First-principles data

alpha-quartz SiO₂ in P3₂21, C atom occupying an O lattice site next to a K interstitial (C_{O}–Kᵢ), total magnetic moment 1 μB for q = +2 and 2 μB for q = +1, metastable configuration at q = +1; hybrid DFT (HSE06) (remark: it has rearranged away from the named sites; a lower electronic state was found; one vibration describes it poorly; such values missed their lab check); HR factor, q = +2, starting at the q = +1 geometry: 45; ħΩ (charge +2, +2/+1 configuration coordinate): 47 meV; HR factor, q = +1, starting at the q = +2 geometry: 210; ħΩ (charge +1, +2/+1 configuration coordinate): 21 meV
HfZrO₄ in Pc, Si atom occupying a Hf lattice site next to the O vacancy (Si_{Hf}–V_{O}), O position, neighbour shell 2 Hf + 1 Zr averaging 2.11 Å, spin moment 0 μB at q = 0, 1 μB at q = -1, metastable at q = 0; DFT (r2SCAN) (remark: one vibration describes it poorly; such values missed their lab check); HR factor, q = 0, starting at the q = -1 geometry: 20; ħΩ (charge 0, 0/-1 configuration coordinate): 40 meV; ħΩ (charge -1, 0/-1 configuration coordinate): 26 meV
InGaZnO₄ in P2/m, N atom occupying an O lattice site next to a Sn atom occupying an In lattice site (N_{O}–Sn_{In}), with cation ordering, the In site having 6 O at 2.19 Å on average and the O site 1 Ga + 3 In at 2.15 Å on average, spin moment 1 μB at charge +3 and 2 μB at charge +2, metastable form taken at charge +2; DFT (r2SCAN) (remark: it has rearranged away from the named sites; one charge is never the lowest (negative U); the pair isn't bound at some charges; one vibration describes it poorly; from an extrapolated curve; such values missed their lab check); HR factor, q = +2, starting at the q = +3 geometry: 46
4H-SiC, N atom occupying a C lattice site next to an O atom occupying a C lattice site (N_{C}–O_{C}), hexagonal and quasi-cubic C sites, net spin 1 μB at charge 0 and 0 μB at charge -1, metastable configuration at charge 0; hybrid DFT (HSE06) (remark: one charge is never the lowest (negative U); it has rearranged away from the named sites; one vibration describes it poorly; such values missed their lab check); HR factor, q = 0, starting at the q = -1 geometry: 16; ħΩ (charge 0, 0/-1 configuration coordinate): 41 meV; ħΩ (charge -1, 0/-1 configuration coordinate): 35 meV; free-to-bound emission linewidth at 0 K (hole capture in charge state -1): 0.32 eV
cubic Y2O3 in Ia-3, interstitial O, net spin 0 μB at charge 0 and 1 μB at charge -1, in a metastable form at charge 0; hybrid DFT (HSE06) (remark: a lower electronic state was found; one charge is never the lowest (negative U); one vibration describes it poorly; from an extrapolated curve; such values missed their lab check); HR factor, q = -1, starting at the q = 0 geometry: 140